First-principles data

- Li3VO4 [I-42m]: PBEsol formation energy -2.39 eV/atom
- Ca3La3Cu16Al7 [R3m]: r²SCAN formation energy -0.25 eV/atom
- Hg32Be7RhSe40 [P-4]: r2SCAN+rVV10 formation energy -0.33 eV/atom
- MgTiTeO6 [P321]: r²SCAN formation energy -2.33 eV/atom
- VRe2N2 [P6_3/mmc]: r²SCAN formation energy -0.61 eV/atom
- scheelite ScVO4: r2SCAN+U formation energy -3.04 eV/atom
- SrLaAlVO6 [I-4]: HSE06 formation energy -3.15 eV/atom
- LaThNiCuSi2 [P3m1]: r²SCAN formation energy -0.73 eV/atom